First-principles data

Compound  Case  Functional  Remark  Result
elementary step cyclo[CH(CH3)CH2CH2CH2CH2]* → cyclo[C(CH3)CH2CH2CH2CH2]* + H* on the Ir(211) surface  -  rev-vdW-DF2  this method missed its lab check  activation barrier from the adsorbed reactant 0.33 eV; energy of the transition state relative to the gas-phase reactant -0.53 eV
CH3CHCH(a) → CH2CHCH(a) + H(a) on the Si-terminated (111) face of NiSi2  -  r2SCAN+rVV10//rev-vdW-DF2  the same calculation in rev-vdW-DF2 missed its lab check  activation barrier from the adsorbed reactant 1.12 eV
reaction CHC* → CH* + C* on Ni/Si-terminated NiSi(010) (axes b < a < c)  -  r2SCAN+rVV10//rev-vdW-DF2  the same calculation in rev-vdW-DF2 missed its lab check; the saddle has no imaginary mode on a rigid slab; the barrier may be too low, as DFT didn't follow the whole path  activation barrier from the adsorbed reactant 0.82 eV
the reaction C6H6* → cyclo[CCHCHCHCHCH]* + H* on Ru(10-15)  -  rev-vdW-DF2  this method missed its lab check  activation barrier from the adsorbed reactant 0.43 eV; energy of the transition state relative to the gas-phase reactant -2.10 eV
*Mo(HF)NF2 → *MoNF2 + *HF on β-Mo2N(001) (Mo/N-terminated)  -  optB88-vdW//rev-vdW-DF2  the same calculation in rev-vdW-DF2 missed its lab check  activation barrier from the adsorbed reactant 0.28 eV
the reaction SiH2N(CH3)2* → N(CH3)2* + SiH2* on Si-terminated tetragonal MoSi2(112)  -  RPBE//rev-vdW-DF2  -  activation barrier from the adsorbed reactant 0.33 eV
O elimination from cyclo[CH(O)CHCHCHCHCH]* to give C6H6* and O* on the (110) facet of Mo  -  rev-vdW-DF2  this method missed its lab check  activation barrier from the adsorbed reactant 0.19 eV
dissociation of SiHN(C(CH3)(NCH3))(CH3)* into Me-amd* and SiH* on Si-terminated CoSi2(111)  Me-amd: N,N'-dimethylacetamidinate  optB88-vdW//rev-vdW-DF2  the same calculation in rev-vdW-DF2 missed its lab check  activation barrier from the adsorbed reactant 1.14 eV
splitting of an adsorbed C2H6 molecule into 2 CH3 adspecies on N/Ti-terminated TiN(100)  -  optB88-vdW//rev-vdW-DF2  the same calculation in rev-vdW-DF2 missed its lab check  activation barrier from the adsorbed reactant 2.84 eV; energy of the transition state relative to the gas-phase reactant 2.51 eV
bond-breaking step that turns adsorbed CH3N(CH2)CH3 into adsorbed CH3N(CH)CH3 plus hydrogen adatom on Al/Ni-terminated NiAl(110)  -  optB88-vdW//rev-vdW-DF2  the same calculation in rev-vdW-DF2 missed its lab check  activation barrier from the adsorbed reactant 0.74 eV
reaction Al(CH3CH(CH2)CH3)(N(CH3)2)* → Al(N(CH3)2)* + CH3CH(CH2)CH3* on Al-terminated Al3Ti(110)  -  RPBE//rev-vdW-DF2  -  activation barrier from the adsorbed reactant 0.97 eV
surface step Mo(CH3NCH2)(ads) → Mo(ads) + CH3NCH2(ads) on Mo3Si(110) with Si termination  -  r2SCAN+rVV10//rev-vdW-DF2  the same calculation in rev-vdW-DF2 missed its lab check  activation barrier from the adsorbed reactant 1.17 eV